{"formula": "gas-phase reaction Zn(NEtMe)2 → Zn(NHMe)(NEtMe) + C2H4", "xc": "ωB97M-V//PBE0-D3(BJ)", "remark": "not checked against measurements", "ΔH(298 K) of reaction [kJ/mol]": 82.6, "ΔG_r at 298 K and 1 bar [kJ/mol]": 31, "ΔG_r at 500 K and 1 bar [kJ/mol]": -6, "ΔG_r at 700 K and 1 bar [kJ/mol]": -42}
{"formula": "gas-phase reaction AsH2(NHtBu) → AsH2(NH2) + Me2C=CH2", "xc": "ωB97M-V//PBE0-D3(BJ)", "remark": "not checked against measurements", "ΔH(298 K) of reaction [kJ/mol]": 67.3, "ΔG_r at 298 K and 1 bar [kJ/mol]": 13, "ΔG_r at 500 K and 1 bar [kJ/mol]": -24, "ΔG_r at 700 K and 1 bar [kJ/mol]": -60}
{"formula": "gas-phase reaction Sc(Me-amd)3 → Sc(CH3NC(CH3)NCH2)(Me-amd)2 + H", "case": "Me-amd: N,N'-dimethylacetamidinate", "xc": "r2SCAN+rVV10//PBE0-D3(BJ)", "remark": "not checked against measurements", "enthalpy change for the reaction at 298 K [kJ/mol]": 334.3}
{"formula": "gas-phase reaction CH3N(CH3)CH2CH2NCH2 → CH3N(CH2)CH3 + CH2NCH2", "xc": "RPBE//PBE0-D3(BJ)", "remark": "not checked against measurements", "enthalpy change for the reaction at 298 K [kJ/mol]": 218.8}
{"formula": "the gas-phase reaction GeH3(vinyl) → GeH4 + C2H2", "xc": "ωB97M(2)//PBE0-D3(BJ)", "remark": "not checked against measurements", "ΔH(298 K) of reaction [kJ/mol]": 155.2}
{"formula": "gas-phase reaction WCl5 + cyclo[OSiH2OSiH2] → W(OSiH2OSiH2Cl)Cl4", "case": "second reactant: a molecular model of a siloxane ring of two Si; surface modeled: silica", "xc": "PBE0-D3(BJ)//ωB97X-D3(BJ)", "remark": "not checked against measurements; strong spin-orbit coupling is left out", "molar reaction enthalpy Δ_rH at T = 298 K [kJ/mol]": -160.5}
{"formula": "gas-phase reaction Nb(NtBu)(NEt2)3 → Nb(NtBu)(NHEt)(NEt2)2 + C2H4", "xc": "r2SCAN-D4//PBE0-D3(BJ)", "remark": "not checked against measurements", "ΔH(298 K) of reaction [kJ/mol]": 83.7}
{"formula": "gas-phase reaction Mg(iPr)2 → MgH(iPr) + propene", "xc": "PBE0-D3(BJ)", "remark": "not checked against measurements", "ΔH(298 K) of reaction [kJ/mol]": 83.8, "reaction entropy ΔS_r (298 K, 1 bar) [J/(mol K)]": 157}
{"formula": "gas-phase reaction Al(OEt)3 + HF → AlF(OEt)2 + EtOH", "xc": "ωB97M(2)//PBE0-D3(BJ)", "remark": "not checked against measurements", "ΔH(298 K) of reaction [kJ/mol]": -45.5}
{"formula": "gas-phase reaction Pt(CH3)2(cod) → Pt(CH3)2 + cod", "case": "cod: 1,5-cyclooctadiene", "xc": "PBE0-D3(BJ)", "remark": "not checked against measurements", "enthalpy change for the reaction at 298 K [kJ/mol]": 236.7, "reaction entropy ΔS at T = 298 K and p = 1 bar [J/(mol K)]": 209}
{"formula": "HfF3 + CH3F abstraction channel of the gas-phase HfF4 + CH3 reaction", "xc": "ωB97M-V//ωB97X-D3(BJ)", "remark": "this method missed its lab check on transition metals' reaction enthalpies; strong spin-orbit coupling is left out", "molar reaction enthalpy Δ_rH at T = 298 K [kJ/mol]": 195.5, "reaction Gibbs energy Δ_rG at 100 °C and 1 bar [kJ/mol]": 188.8, "reaction Gibbs energy Δ_rG at 200 °C and 1 bar [kJ/mol]": 188.0, "reaction Gibbs energy Δ_rG at 300 °C and 1 bar [kJ/mol]": 187.7, "reaction Gibbs energy Δ_rG at 400 °C and 1 bar [kJ/mol]": 187.7}
{"formula": "the gas-phase silylation Ru(CH3)Cp(CO)2 + SiH4 → Ru(SiH3)Cp(CO)2 + CH4", "xc": "r2SCAN-D4//ωB97X-D3(BJ)", "remark": "not checked against measurements", "molar reaction enthalpy Δ_rH at T = 298 K [kJ/mol]": -128.3}
{"formula": "gas-phase reaction In(OEt)3 + H2O → In(OH)(OEt)2 + EtOH", "xc": "ωB97M(2)//PBE0-D3(BJ)", "remark": "not checked against measurements", "ΔH(298 K) of reaction [kJ/mol]": 2.0}
{"formula": "gas-phase reaction MoOCl4 + Si(OH)(OSiH3)3 → MoO(OSi(OSiH3)3)Cl3 + HCl", "case": "second reactant: a molecular model of a lone silanol; surface modeled: silica", "xc": "r2SCAN-D4//ωB97X-D3(BJ)", "remark": "not checked against measurements; the new group bends back onto the metal, which a surface may not allow", "molar reaction enthalpy Δ_rH at T = 298 K [kJ/mol]": -28.6}
{"formula": "gas-phase reaction Ru(acac)2(cod) + H2 → RuH(acac)(cod) + Hacac", "case": "acac: acetylacetonato, cod: 1,5-cyclooctadiene", "xc": "ωB97M-V//PBE0-D3(BJ)", "remark": "not checked against measurements", "ΔH(298 K) of reaction [kJ/mol]": 77.2, "ΔG_r at 298 K and 1 bar [kJ/mol]": 47, "ΔG_r at 500 K and 1 bar [kJ/mol]": 25, "ΔG_r at 700 K and 1 bar [kJ/mol]": 5}
{"formula": "gas-phase oxidative addition Rh(EtCp) + NH3 → RhH(EtCp)(NH2)", "xc": "r2SCAN-D4//ωB97X-D3(BJ)", "remark": "the same calculation in ωB97M-V missed its lab check on transition metals' reaction enthalpies", "molar reaction enthalpy Δ_rH at T = 298 K [kJ/mol]": -174.5}